a-HfO2 on a-InGaZnO4, O vacancy (charge 0; 6.3 Å into the amorphous InGaZnO4 from the interface; nearest its centre are Ga at 1.5 Å, In at 1.9 Å and O at 2.6 Å) in a stack by PBEsol on HSE06 geometries (remark: atoms' shifts narrowly missed their lab check; one small model of the interface; includes a wider rearrangement of the stack) -> O 1s ΔBE due to the defect (initial state, single atom, r = 3.3 Å from the defect centre) -0.08 eV, Zn 2p ΔBE due to the defect (initial state, single atom, r = 3.3 Å from the defect centre) -0.15 eV, Zn 2p ΔBE due to the defect (initial state, single atom, r = 3.4 Å from the defect centre) -0.15 eV, O 1s ΔBE due to the defect (initial state, single atom, r = 3.5 Å from the defect centre) -0.18 eV, Zn 2p ΔBE due to the defect (initial state, single atom, r = 3.5 Å from the defect centre) -0.14 eV
diamond (C), substitutional Ru atom, charge +1, spin 1/2, about D2d symmetry, nucleus: C with 4 C at 1.54 to 1.56 Å, 2.97 Å from the atom with the most spin, mean of 4 alike by PBEsol on HSE06 geometries (remark: another electronic state than HSE06's; not a gapped ground state in this method) -> A_iso(¹³C) -0.55 MHz, dipolar part of the ¹³C hyperfine interaction, (A∥ − A_iso)/2 0.59 MHz, net unpaired spin inside the atomic Voronoi polyhedron 0.003 electrons